compound; space group; case; method; remark; result
HgZn5S3Se3; No. 6; neutral S_Se (site 3 of 3), 24-atom simulation cell, with respect to the elemental phases; rVV10; doubtful: it includes the strain energy of another functional's geometry; formation energy -0.53 eV
Pd5AuCu2; No. 139; -; DFT (PBEsol); -; density of states N(E) averaged over approximately E_F ± 0.4 eV 0.913 states/eV per atom